First-principles data

At the TM level, RuCu3Ga5 (space group I-4m2, tetragonal) shows a density of states within about 0.2 eV of the Fermi level of 0.447 states/eV per atom.